| Crystal | Space group | Case | Functional | Remark | Result |
|---|---|---|---|---|---|
| adsorbed Al(C2H5)3 splitting into adsorbed Al(C2H5)2 and adsorbed C2H5 on the Al-terminated (110) facet of Al3Ti, precovered with 5.0 C2H5 nm⁻² | - | A = 1.4 nm² | RPBE//rev-vdW-DF2 | the layer rearranges into a higher form than its reference, and a lower one may exist; further bonds break past the saddle | saddle-point energy with respect to the gaseous reactant 3.69 eV |
| three-coordinated Si defect (2 × Si, 1 × O neighbors) near the interface of Si(001) with Al2O3 | - | 0.6 Å into the Si from interface 2, the lower (001) face of Si against Al2O3, total charge 0, reaction: Si-H + H2O → Si-OH + H2 | HISS | one path at one site in one model; not checked against measurements | activation energy of the forward reaction 1.57 eV; reverse reaction barrier 1.81 eV; energy of the final state relative to the initial state -0.24 eV |
| clean Pt(111) | - | As atom (bonded to 3 H, and to Pt of the surface) of intact adsorbed AsH3, areal coverage of 0.94 per square nanometer | r²SCAN+rVV10 | at best metastable, as a reacted form is lower | arsenic–hydrogen bond length 1.50 Å; adsorbate–surface As–Pt bond length 2.33 Å; height h above the top non-H atom of the adsorbate-free slab 2.4 Å |
| GaN | - | In_Ga-Sn_Ga pair, charge +1, atom: In with 4 N at 2.09 to 2.13 Å, part of the defect | PBEsol ΔSCF on r²SCAN geometries | such values missed their lab check, which had only other elements | In 3d BE shift referenced to the indium-on-gallium defect with charge 0 0.44 eV |
| gas-phase dissociative electron attachment e⁻ + MoO2H(iPr-amd) → MoO2(iPr-amd) + H⁻ | - | iPr-amd: N,N'-diisopropylacetamidinato | B2GP-PLYP-D3(BJ)//ωB97X-D3(BJ) | not checked against measurements | reaction threshold energy from thermochemistry at 0 K 1.99 eV |
| initially clean TiN(100) with 8.4 H atoms added per nm² | - | recoil ejection of NH3 from the surface, whole NH3 group kicked along the outward surface normal, 1 N–Ti bond to the surface, group's N atom 0.65 Å below the topmost atom, 0.71 nm² cell, 0 K | DFT (r2SCAN) | not checked against measurements | unrelaxed removal energy of neutral NH3 (all atoms fixed) 1.51 eV |
| amorphous HfSiO4 | - | reaction Si-O + H2S → Si-SH + H-O of one molecule with one Si-O bond, at one 1.63 Å bond picked for a low transition state, with the attacked Si bonded to 4 O, and the leaving O to 1 Si and 1 Hf at an angle of 121° to the bond | transition-state theory on r²SCAN+rVV10 | not checked against measurements; a learned potential made the glass; other bonds change too; the search is unsure in glasses with a metal; the highest of 2 saddles; includes the molecule's move from another atom, where it may react more easily; rough, as the saddle's unstable mode wasn't resolved; no tunnelling or back reaction | log10 of the rate constant in s⁻¹ from the pre-reaction complex at 400 °C 0.4; log10 of the rate constant in s⁻¹ from the pre-reaction complex at 900 °C 5.6 |
| H3PO4-mediated Si–O bond scission in the SiO2 model cluster SiF3-OSi(OH)F2 in water | - | associative attack at 1 molar etchant, with 3 more water molecules included explicitly | PBE0-D3(BJ)/SMD//B3LYP-D4 | this method missed its lab check | relative free energy at 25 °C of the adduct formed as the second intermediate, with the sum of the isolated reactants set to zero 11.3 kJ/mol; Gibbs energy ΔG of the post-reactive complex relative to the reactants at infinite separation (25 °C) 16.3 kJ/mol |
| the reaction AlI3* → AlI2* + I* on Al/Sc-terminated Al3Sc(111) precovered with 16.4 Al per nm² | - | 1.16 nm² cell | harmonic transition-state theory on r²SCAN+rVV10//rev-vdW-DF2 | the same calculation in rev-vdW-DF2 missed its lab check on clean surfaces' barriers; the surface itself rearranges; the layer rearranges into a lower form than its reference; an adsorbed state may be short-lived; counts from the reactant's rearranged layer; may be too fast, as any rise to the separated fragments isn't counted | log10(k1/s⁻¹), forward step, T = 200 °C 9.7; log10(k1/s⁻¹), forward step, T = 300 °C 10.1; log10(k1/s⁻¹), forward step, T = 400 °C 10.5 |
| amorphous In-Zn oxide (In:Zn = 1:5) | - | O atom (neighbours In at 2.01 Å (which has 4 O), Zn at 2.01 Å (4 O), Zn at 2.12 Å (4 O), Zn at 2.27 Å (4 O); 2.29 Å from the defect) at an O vacancy (charge 0; the missing O was bonded to 1 In and 3 Zn; nearest metals Zn at 1.7 Å, Zn at 1.9 Å, Zn at 2.0 Å, In at 2.6 Å and Zn at 3.1 Å) | DFT (r2SCAN) | such values missed their lab check; a learned potential made the glass; it may ionize in a larger cell | C_Q (e²qQ/h) of ¹⁷O -2.86 MHz; ηQ 0.56 |
| a single Re adatom on bare θ-TaN(0001), ending in Ta | - | - | rev-vdW-DF2 | the same calculation in r2SCAN+rVV10 missed its lab check on barriers | Ea for hopping along the fast-diffusion direction 0.381 eV |
| H_i near the interfaces of the ZrO2/SiO2/Si(001) stack | - | 1.0 Å into the amorphous ZrO2 from interface 3, the second interface of SiO2 with ZrO2, bonded to 1 O at charge +1, bonded to 2 Zr at charge -1, Fermi level at the VBM of Si, against H2 molecules | DFT (r2SCAN) | one site in one model; not checked against measurements | E_f (q = +1) 0.19 eV |
| InSb (F-43m) with Zn on 1.56% of the In sites (2.3×10²⁰ cm⁻³) | - | periodic array of neutral dopants, at the undoped r2SCAN+rVV10 lattice, no spin-orbit coupling | LAK on r²SCAN geometries | not checked against measurements | depth of EF below the valence-band edge for rigid undoped-host bands with the same hole count 0.126 eV; DOS at the Fermi level in the rigid-band approximation (undoped host, same hole density) 2.8e+21 per eV per cm³ |
| Ta segregated at the Σ9 (221)[1-10] symmetric tilt grain boundary in fcc Rh | - | one segregated atom for every 0.87 nm² of boundary | RPBE | the same calculation in r2SCAN missed its lab check | segregation energy at the most stable site, relative to a substitutional site in bulk Rh (negative = favorable segregation) -0.19 eV |
| cubic GaAl3P4 | P-43m, No. 215 | point defect Ru_i, ordered alloy | hybrid DFT (HSE06) | a lower state may be missing; this method missed its lab check on levels | luminescence band width at room temperature for capture of a hole by the defect with charge 0 0.28 eV |
| initially bare α-Al2O3(0001), after replacing 10.2 O per nm² by S | - | reaction O(surface) + H2S(g) → S(surface) + H2O(g), cell area 1.37 nm² | HSE06//r²SCAN+rVV10 | not checked against measurements; a rebuilt layer, which a real surface needn't reach | mean energy change of the reaction on going from zero to this coverage 0.71 eV; coverage-averaged reaction energy, 7.3 nm⁻² → this coverage 1.08 eV |